Simulation summary

At the rev-vdW-DF2 with spin-orbit coupling level, 2L CdCl2 with antiparallel AbC-AcB stacking order (site order: bottom to top, uppercase = anion) (remark: not checked against measurements) shows a site-averaged interlayer electrostatic potential difference φ_upper − φ_lower of -6.7 mV. At the rev-vdW-DF2 with spin-orbit coupling level, 2L In2S3 (α-In2Se3 type, fourfold sides outward, AbBcA BaCcB) (under +2% biaxial strain, stacking listed bottom to top, anions in uppercase) (remark: not checked against measurements) shows a site-averaged interlayer electrostatic potential difference φ_upper − φ_lower of 4.5 mV.